We ran TASK on a Ga dangling bond with three N back-bonds plus an added S atom near the interface between SiO2 and the polar faces of GaN (SiO2/GaN interface 1, gallium-polar (0001) orientation of the GaN, 0.7 Å into the GaN) (remark: one site in one model; one charge is only metastable; a lower structure may be missing; the passivant also bonds to other atoms; the same calculation in HSE06 missed its lab check) and found that its transition level above valence band of GaN (+2/+1) is -0.92 eV.

We ran BEEF-vdW on rev-vdW-DF2 geometries on an ordered monolayer of the alcohol C10H5F17O (R-OH → RO* + H*, R = 1H,1H,2H,2H-perfluorodecyl, H* on a surface anion) on bare GeO2(110) in the rutile structure (remark: not checked against measurements; sensitive to the slab's thickness; a small difference, which magnifies errors; at one density or more, protons moved, so the layer isn't quite the equation's product) and found that its reaction energy per added molecule (on going from 2.80 to 3.74 per nm², negative if favourable) is -1.7 eV.

When a tin-for-palladium substitution in Pd2Si in P-62m (lowest-energy inequivalent site) is calculated with PBEsol on r2SCAN geometries (remark: not checked against measurements), the solution energy (against bulk Sn and bulk Pd) is 1.57 eV.

We ran ωB97X-D3(BJ) on an intermediate complex in the ligand exchange B(CH2CH3)(CH3)2 + Zn(C2H5)2 → B(CH2CH3)2(CH3) + Zn(C2H5)(CH3) in the gas phase (on the singlet surface, new bonds made with the old ones still present) and found that its B-C distance (bond that the reaction breaks) is 1.72 Å, its B-C Mayer bond order (bond that the reaction breaks) is 0.97, its Zn-C distance (bond that the reaction breaks) is 2.33 Å, its Zn-C Mayer bond order (bond that the reaction breaks) is 0.21, its B-C distance (bond that the reaction forms) is 1.70 Å and its B-C Mayer bond order (bond that the reaction forms) is 0.92.

We ran PBEsol on r2SCAN geometries on solute Y atoms in Zr in P63/mmc (remark: the same calculation in r2SCAN missed its lab check on differences between solutes) and found that its equilibrium activation energy of diffusion by vacancies, from its most stable site is 2.62 eV.

When a complex of an aluminum-for-gallium substitution and an iron-for-gallium substitution in β-Ga2O3 in C2/m (charge +1, spin 2, on the Ga site with 6 O at a mean 2.00 Å and the Ga site with 6 O at a mean 2.00 Å, about C1 symmetry, nucleus: O with 2 Ga at 1.87 to 1.99 Å, 1 Al at 1.97 Å and 1 Fe at 2.18 Å, 2.18 Å from the atom with the most spin) is calculated with HSE06 (remark: the ground state is unsure), the isotropic ¹⁷O hyperfine coupling a is -12.1 MHz, the axial ¹⁷O hyperfine coupling b (A∥ = a + 2b) is -4.09 MHz, the quadrupole coupling eQVzz/h of ¹⁷O is -2.44 MHz, the field-gradient asymmetry η is 0.35, the net spin on the atom (in its Voronoi cell) is 0.086 electrons and the net s spin on the atom (in its PAW sphere) is 0.006 electrons.

When vacancy-assisted rhenium migration in RuAl in Pm-3m (Re substituting for Ru together with an Ru vacancy as the initial state, whose lowest-energy solute-vacancy complex places Re on an Al site) is calculated with RPBE on r2SCAN geometries (remark: not checked against measurements; an upper bound; activation energies built on it missed their lab check), the migration barrier (in all three dimensions) is 2.15 eV and the top of the highest hop in which the guest moves (above the lowest guest-vacancy pair) is 2.04 eV.

We ran r²SCAN on Ti diffusion along the (11-23)[1-100] symmetric tilt grain boundary in hcp Ru (remark: this method missed its lab check) and found that its energy of the substitutional Ti above the most stable state of Ti there is 0.00 eV, its energy of the pair of substitutional Ti and a vacancy on Ru sites above the most stable state of Ti there is 1.55 eV and its energy of the Ti interstitial or interstitialcy above the most stable state of Ti there is 1.76 eV.

When a complex of a lanthanum-for-calcium substitution and an oxygen-for-fluorine substitution in alpha-CaF2 (charge 0, atom: Ca with 1 O at 2.31 Å and 7 F at 2.36 to 2.42 Å, 2.3 Å from the defect) is calculated with r2SCAN ΔSCF (remark: such values missed their lab check, which had only other elements), the core-level Ca 2p binding-energy shift (relative to the perfect crystal) is -0.59 eV, the initial-state part of the Ca 2p shift (relative to the perfect crystal) is -0.32 eV and the final-state (screening) part of the Ca 2p shift (relative to the perfect crystal) is -0.27 eV.

We ran r2SCAN ΔSCF on an O atom (neighbours Zn at 1.97 Å (which has 4 O), Zn at 2.11 Å (4 O), In at 2.18 Å (5 O), In at 2.26 Å (6 O); 2.54 Å from the defect) at interstitial H (charge -1; as H on metal; nearest metals Zn at 1.6 Å, In at 1.9 Å, Zn at 2.4 Å, Zn at 3.1 Å and Zn at 3.4 Å) in a-InZnO (In:Zn = 1:3) (remark: not checked against measurements; a learned potential made the glass; usually not the lowest form at this charge; without the cell's charged background, about 0.2 eV higher per unit of positive charge) and found that its core-level O 1s binding-energy shift (relative to its element's mean in the defect-free film) is -0.77 eV.

We ran RPBE on r2SCAN geometries on vacancy-assisted palladium migration in WSi2 in I4/mmm (occupying the W lattice site, associated with a missing W atom) (remark: not checked against measurements; may not be converged with the cell's size) and found that its solute-vacancy binding energy (positive if they attract) is 0.32 eV.

When the reaction SiCl* + H* → HCl* + Si* on Si/Ti-terminated Ti5Si3(0001) is calculated with r2SCAN+rVV10//rev-vdW-DF2 (remark: the same calculation in rev-vdW-DF2 missed its lab check; run without spin, with rev-vdW-DF2's change with spin added; the program warned about an electronic state; only an estimate, as no saddle converged), the activation barrier from the separately adsorbed reactants is 2.34 eV.

We ran ωB97M-V/SMD//B3LYP-D4 with 12 explicit outer waters on Cu(H2O)4+ + C6H8N3O2- = Cu(C6H8N3O2)(H2O) + 3 H2O (in aqueous solution) (ligand, in any protonation state: L-histidinate) (remark: this method missed its lab check; the method's mean absolute error on like measurements is 2.5 log units) and found that its log10 of the binding constant at 25 °C is 9.7 and its standard Gibbs energy of reaction at 25 °C is -55.3 kJ/mol.

We ran r2SCAN+rVV10 on the reaction Se-Se + HF → Se-F + H-Se of one molecule with one Se-Se bond in amorphous phase of As2Se3 (at one 2.35 Å bond picked for a low transition state, with the attacked Se bonded to 1 Se and 1 As, and the leaving Se to 1 Se and 1 As at an angle of 92° to the bond, with the molecule beside it, before it reacts) (remark: a learned potential made the glass) and found that its Bader charge of the attacked Se is -0.20 e, its Bader charge of the leaving Se is -0.15 e, its Bader charge of the molecule's F is -0.82 e and its Bader charge of the transferred H is 0.72 e.

We ran r2SCAN+rVV10 on the etch step (*Ge)2(*GeH)Ge(SH) + HF(g) + HF(g) → (*Ge)2GeF(SH) + *GeH2 + HF(g) (HF breaking the Ge-Ge dimer bond, with a second HF as the proton's relay) on Ge(100) 2×1 with each dimer SH-capped on one atom and H-capped on the other, the SH-capped atoms all on the same side of the row (initial-state site: d(Ge–S) = 2.26 Å, d(Ge–Ge) = 2.45, 2.46, 2.50 Å, cell area 1.28 nm²) (remark: the relay never takes the proton) and found that its zero-point correction to the activation barrier (from the adsorbed state) is -0.11 eV and its zero-point correction to the transition-state energy (relative to the separated reactants) is 0.01 eV.

When one impact of a neutral 25 eV Ar atom on TiN(111), with a full layer of O in the places of the next N (incident at 0° to the surface normal, trajectory 0.46 Å from O (height 0.9 Å above the top) and 1.34 Å from a top-level Ti, 0 K slab) is calculated with r2SCAN molecular dynamics (remark: not checked against measurements; one trajectory, not a mean), the kinetic energy of the reflected Ar is 2.86 eV, the share of its energy that the reflected Ar keeps is 11.4 %, the exit angle of the reflected Ar (from the normal) is 6 degrees and the scattering angle of the reflected Ar (from its incident direction) is 174 degrees.

When the band of the rock of CH3 bonded to three Mo (the higher in wavenumber of 2 such; one mode per cell) at the reacting site after the step Pt(MeCp)Me3 → Pt(MeCp)Me2* + Me* on bare molybdenum (110) substrate (1.1 nm² supercell) is calculated with PBEsol (remark: not checked against measurements; other bonds also changed, which the equation doesn't show; the product may have lower forms), the infrared intensity (per cell, field normal to the surface) is 0.3 km/mol.

We ran binary-encounter-Bethe (BEB) theory on G0W0 levels//ωB97X-D3(BJ) on gaseous FeOBr2 (name: dibromooxoiron) (remark: not checked against measurements) and found that its total electron-impact ionization cross section at 12 eV is 0.356 Å², its total electron-impact ionization cross section at 15 eV is 2.15 Å², its total electron-impact ionization cross section at 20 eV is 5.10 Å², its total electron-impact ionization cross section at 30 eV is 8.89 Å², its total electron-impact ionization cross section at 50 eV is 12.0 Å² and its total electron-impact ionization cross section at 70 eV is 12.6 Å².

We ran HSE06 on a complex of a nitrogen-for-oxygen substitution and an yttrium-for-zirconium substitution in zircon-type ZrSiO4 (charge 0, spin 1, about Cs symmetry, nucleus: O with 1 Si at 1.58 Å, 1 Zr at 2.16 Å and 1 Y at 2.38 Å, 2.61 Å from the atom with the most spin) and found that its isotropic ¹⁷O hyperfine coupling a is -3.00 MHz, its axial ¹⁷O hyperfine coupling b (A∥ = a + 2b) is -2.88 MHz, its quadrupole coupling eQVzz/h of ¹⁷O is -3.03 MHz, its field-gradient asymmetry η is 0.56, its net spin on the atom (in its Voronoi cell) is 0.043 electrons and its net s spin on the atom (in its PAW sphere) is 0.001 electrons.

When a complex of bismuth at a substitutional site and a nitrogen interstitial in diamond cubic Si (energetically preferred configuration in each charge state) is calculated with DD-r2SCAN, the relaxation volume (charge +2, Fermi level at the valence band top) is 22.5 Å³, the relaxation volume (charge +2, Fermi level at the conduction band bottom) is 17.1 Å³, the slope of the formation energy with tensile biaxial strain in the (001) plane (charge +2, Fermi level at the valence band top, minimum over orientations) is -258 meV/%, the slope of the formation energy with tensile biaxial strain in the (001) plane (charge +2, Fermi level at the valence band top, maximum over orientations) is -12 meV/%, the slope of the formation energy with tensile strain under uniaxial stress along [110] (charge +2, Fermi level at the valence band top, minimum over orientations) is -144 meV/% and the slope of the formation energy with tensile strain under uniaxial stress along [110] (charge +2, Fermi level at the valence band top, maximum over orientations) is 64 meV/%.

When the gas-phase dissociative ionization e⁻ + Ni(OH)(iPr-amd) → Ni(iPr-amd) + OH⁺ + 2 e⁻ (iPr-amd: N,N'-diisopropylacetamidinato) is calculated with r2SCAN-D4//ωB97X-D3(BJ) (remark: not checked against measurements), the thermochemical threshold energy at 0 K is 17.09 eV.

When TiO2 (anatase, 16 f.u.) with Ti partially replaced by 1 In and 1 V (lowest-energy configuration found, zero stress, space group P1, axes of the ideal anatase cell with a ≤ b) is calculated with r2SCAN+rVV10 (remark: not checked against measurements; includes local shifts around the defects), the mean polar displacement of Ti along a is 0.006 Å, the mean polar displacement of Ti along b is 0.005 Å and the mean polar displacement of Ti along c is 0.020 Å.

We ran r²SCAN on a complex of an iron-for-gallium substitution and a lithium interstitial in hexagonal GaN (charge 0, Cs symmetry, local vibrational mode: the highest of 6) and found that its isotope shift of the harmonic wavenumber (⁶Li in place of ⁷Li at the defect's Li) is 30.9 cm-1.

We ran r2SCAN+rVV10 with PBEsol's Born charges and ε∞ on the rutile phase of TiO2 (single-domain (101) layer strained to match SnO2 in plane, P1 symmetry, axes labeled as in ideal rutile, cell shape and volume fixed, T = 0 K) (remark: this method missed its lab check; functionals disagree on how polar it is; the cell is polar, so this may be a frozen ferroelectric's response; undoped rutile TiO2 comes out much too soft) and found that its lowest principal static permittivity is 78.4, its middle principal static permittivity is 102 and its highest principal static permittivity is 237.

When a complex of a boron-for-carbon substitution and a phosphorus-for-carbon substitution in 4H-SiC in P63mc (4H polytype, charge state +1, S = 1/2, both on quasi-cubic C sites, approximately C1 symmetry) is calculated with PBEsol on HSE06 geometries, the net spin on all the B atoms is 0.24 electrons, the net spin on all the C atoms is 0.47 electrons, the net spin on all the P atoms is 0.08 electrons and the net spin on all the Si atoms is 0.21 electrons.

We ran PBEsol at r2SCAN's lattice on a complex of an aluminum-for-lanthanum substitution and a silicon-for-lanthanum substitution in A-type La2O3 (charge state -1, C1 symmetry) (remark: the structure may be metastable in r2SCAN) and found that its mean distance from Si to 2 O neighbours (for the defect's Si) is 1.733 Å and its mean distance from Al to 4 O neighbours (for the defect's Al) is 1.806 Å.

When an antiparallel ZnCl2 bilayer (CdI2 structure type) for the AbC AcB-to-AbC BaC sliding transition (anion positions in capital letters, lowest atomic plane first) is calculated with LDA (remark: the same calculation in r2SCAN+rVV10 missed its lab check), the width of a shear domain wall (Frenkel-Kontorova model) is 3.53 nm.

When the entrance-channel complex of the gas-phase SiF(CH3)3 + Al(CH3)3 → Si(CH3)4 + Al(CH3)2F exchange reaction (spin multiplicity 1) is calculated with PBE0-D3(BJ)//ωB97X-D3(BJ) (remark: not checked against measurements), the enthalpy at 298 K relative to the separated reactants is -48.7 kJ/mol.

When an O atom (bonded to 2 In, 1 Ga and 1 Zn; 2.69 Å from the defect) at an O vacancy holding one H (charge +1; as H on metal; the missing O was bonded to 3 In and 1 Ga; nearest metals In at 2.3 Å, In at 2.4 Å, Ga at 2.4 Å, In at 2.5 Å and Ga at 2.8 Å) in amorphous In-Ga-Zn-O (In:Ga:Zn = 2:3:1) is calculated with LAK on r2SCAN geometries (remark: such values missed their lab check; a learned potential made the glass), the quadrupole coupling C_Q of ¹⁷O is 3.34 MHz.

When gaseous SiF2(OMe) (name: difluoro(methoxo)silicon) is calculated with binary-encounter-Bethe (BEB) theory on G0W0 levels//ωB97X-D3(BJ) (remark: not checked against measurements), the total electron-impact ionization cross section at 10 eV is 0.0205 Å², the total electron-impact ionization cross section at 12 eV is 0.154 Å², the total electron-impact ionization cross section at 15 eV is 0.613 Å², the total electron-impact ionization cross section at 20 eV is 2.09 Å², the total electron-impact ionization cross section at 30 eV is 5.02 Å² and the total electron-impact ionization cross section at 50 eV is 7.94 Å².

When an O vacancy near the interface of amorphous Al2O3 on monolayer MoS2 (1.5 Å into the amorphous Al2O3 from interface 1, at a site bonded to 3 Al, Fermi level at the VBM of monolayer MoS2, against O2 molecules) is calculated with r2SCAN+rVV10 (remark: one site in one model; not checked against measurements), the formation energy (charge 0) is 6.43 eV.

When P grain-boundary diffusion in the Σ = 11 (113)[1-10] symmetric tilt GB of FCC Rh is calculated with PBEsol (remark: the same calculation in r2SCAN missed its lab check), the segregation energy from its most stable site in bulk Rh (negative if bound) is -0.64 eV.